{"formula": "β-molybdenum digermanide", "xc": "r2SCAN", "spin polarisation of the current, negative for the minority spin [%]": 0.00, "lowest plasma frequency of any direction [eV]": 2.01, "highest plasma frequency of any direction [eV]": 2.57, "resistivity times mean free path [10⁻¹⁶ Ω m²]": 55.6, "resistivity times mean free path, along the best axis [10⁻¹⁶ Ω m²]": 43.3, "resistivity times mean free path, along the worst axis [10⁻¹⁶ Ω m²]": 64.7}
{"formula": "CsCl-type HfRh", "xc": "r2SCAN", "spin polarisation of the current, negative for the minority spin [%]": 0.00, "lowest plasma frequency of any direction [eV]": 7.14, "highest plasma frequency of any direction [eV]": 7.14, "resistivity times mean free path [10⁻¹⁶ Ω m²]": 6.2, "resistivity times mean free path, along the best axis [10⁻¹⁶ Ω m²]": 6.2, "resistivity times mean free path, along the worst axis [10⁻¹⁶ Ω m²]": 6.2}
{"formula": "intermetallic Mg3Mo2Al18", "sg": "Fd-3m, No. 227", "xc": "r2SCAN", "spin polarisation of the current, negative for the minority spin [%]": 0.00, "lowest plasma frequency of any direction [eV]": 1.85, "highest plasma frequency of any direction [eV]": 1.85, "resistivity times mean free path [10⁻¹⁶ Ω m²]": 43.6, "resistivity times mean free path, along the best axis [10⁻¹⁶ Ω m²]": 43.6, "resistivity times mean free path, along the worst axis [10⁻¹⁶ Ω m²]": 43.6}
{"formula": "intermetallic VRu5Ir2", "sg": "Amm2, No. 38", "xc": "r2SCAN", "spin polarisation of the current, negative for the minority spin [%]": 0.00, "lowest plasma frequency of any direction [eV]": 4.55, "highest plasma frequency of any direction [eV]": 5.66, "resistivity times mean free path [10⁻¹⁶ Ω m²]": 10.1, "resistivity times mean free path, along the best axis [10⁻¹⁶ Ω m²]": 8.9, "resistivity times mean free path, along the worst axis [10⁻¹⁶ Ω m²]": 13.7}